First-principles data

Sc4PdCu2Ag (R-3m) by r²SCAN → minimum scandium–palladium bond distance d_min 2.79 angstrom, minimum scandium–copper bond distance d_min 2.82 angstrom, minimum scandium–silver bond distance d_min 2.88 angstrom
AlMg2BaLiSi3O10F2 (P1) by r²SCAN → minimum silicon–oxygen bond distance d_min 1.57 angstrom, minimum aluminum–oxygen bond distance d_min 1.68 angstrom, minimum lithium–oxygen bond distance d_min 1.96 angstrom, minimum magnesium–oxygen bond distance d_min 1.98 angstrom, minimum magnesium–fluorine bond distance d_min 2.00 angstrom, minimum barium–oxygen bond distance d_min 2.72 angstrom
Ti5InGa3 (P63/mcm) by r²SCAN → minimum titanium–gallium bond distance d_min 2.55 angstrom, shortest In–In distance 2.75 angstrom, shortest Ti–Ti distance 2.75 angstrom
AmLi2SiO4 (I-42m) by r²SCAN → minimum silicon–oxygen bond distance d_min 1.64 angstrom, minimum lithium–oxygen bond distance d_min 2.02 angstrom, minimum americium–oxygen bond distance d_min 2.50 angstrom
Y2Pt4GaGe3 (P-4m2) by r²SCAN → minimum platinum–germanium bond distance d_min 2.41 angstrom, minimum platinum–gallium bond distance d_min 2.51 angstrom, minimum yttrium–germanium bond distance d_min 3.23 angstrom
Rh2Co2YB4 (P42mc) by r²SCAN → shortest B–B distance 1.71 angstrom, minimum cobalt–boron bond distance d_min 2.09 angstrom, minimum rhodium–boron bond distance d_min 2.16 angstrom, minimum yttrium–cobalt bond distance d_min 2.85 angstrom
BiMgO2F (P21/m) by r²SCAN → minimum magnesium–fluorine bond distance d_min 1.90 angstrom, minimum magnesium–oxygen bond distance d_min 2.02 angstrom, minimum bismuth–oxygen bond distance d_min 2.09 angstrom
spinel Hf2CuS4 by r²SCAN → minimum copper–sulfur bond distance d_min 2.27 angstrom, minimum hafnium–sulfur bond distance d_min 2.56 angstrom
CsAsF6 (R-3) by r²SCAN → minimum arsenic–fluorine bond distance d_min 1.74 angstrom, minimum cesium–fluorine bond distance d_min 3.13 angstrom
Pd5HfGe (P4/mmm) by r²SCAN → minimum palladium–germanium bond distance d_min 2.52 angstrom, minimum hafnium–palladium bond distance d_min 2.81 angstrom, shortest Pd–Pd distance 2.81 angstrom
NdRhSi3 (I4mm) by r²SCAN → minimum rhodium–silicon bond distance d_min 2.36 angstrom, minimum neodymium–silicon bond distance d_min 3.10 angstrom
Co5Ti2SiB2 (P4/mbm) by r²SCAN → minimum cobalt–boron bond distance d_min 2.04 angstrom, minimum cobalt–silicon bond distance d_min 2.37 angstrom, minimum titanium–boron bond distance d_min 2.43 angstrom
Sc5Ge2As (I4/mcm) by r²SCAN → minimum scandium–germanium bond distance d_min 2.72 angstrom, minimum scandium–arsenic bond distance d_min 2.98 angstrom
Ca2SeS (P4/nmm) by r²SCAN → minimum calcium–sulfur bond distance d_min 2.82 angstrom, minimum calcium–selenium bond distance d_min 2.91 angstrom
Ru4ThAs12 (Im-3) by r²SCAN → minimum ruthenium–arsenic bond distance d_min 2.44 angstrom, minimum thorium–arsenic bond distance d_min 3.23 angstrom
ScTl2LiBr6 (P21/c) by r2SCAN+rVV10 → minimum scandium–bromine bond distance d_min 2.64 angstrom, minimum lithium–bromine bond distance d_min 2.71 angstrom, minimum thallium–bromine bond distance d_min 3.31 angstrom